Computed values

According to HSE06, monoclinic ordered Rb1.5Na0.5AuP (space group Pm) has a formation energy of -0.45 eV/atom.

According to HSE06, tetragonal Pb2HfSnO6 (space group P4/mmm) (remark: doubtful: it includes the strain energy of another functional's geometry) has a formation energy of -2.01 eV/atom.

According to r²SCAN+rVV10, trigonal Zr3CrIn2C2 (space group P3m1) has a formation energy of -0.63 eV/atom.

At the PBEsol level, Ti9Cd3CN2 (space group P-3m1) shows a formation energy of -0.79 eV/atom.

According to r²SCAN+D3(BJ), monoclinic ZrTeS4 (space group P2/m) has a formation energy of -0.92 eV/atom.

At the PBEsol level, tetragonal ScHfBi (space group I4/mmm) shows a formation energy of -0.47 eV/atom.

At the LDA level, tetragonal Co2AuSn (space group P4/mmm) shows a formation energy of 0.06 eV/atom.

According to r²SCAN+rVV10, hexagonal lutetium polonide (space group P63/mmc) (remark: doubtful: it includes the strain energy of another functional's geometry) has a formation energy of -0.84 eV/atom.

At the PBEsol level, trigonal Fe2Sn (space group P-3m1) shows a formation energy of 0.19 eV/atom.

According to rev-vdW-DF2, MgRh2CoC (space group P4/mmm) has a formation energy of -0.21 eV/atom.

At the SCAN level, LuCo (space group Pm-3m) (remark: doubtful: it includes the strain energy of another functional's geometry) shows a formation energy of -0.31 eV/atom.

At the r2SCAN level, orthorhombic Ti3V2Cr3 (space group Immm) shows a formation energy of 0.14 eV/atom.

According to r2SCAN, YCdAl4 (space group F-43m) has a formation energy of -0.17 eV/atom.

According to mBEEF, orthorhombic Ba2Ti2O5 (space group Pmmm) (remark: doubtful: it includes the strain energy of another functional's geometry) has a formation energy of -3.13 eV/atom.

At the PBE level, Er5Ni2Sb (space group I4/mcm) shows a formation energy of -0.55 eV/atom.

According to r²SCAN+rVV10, Mo3Se4 (space group R-3m) (remark: not the ground state) has a formation energy of -0.10 eV/atom.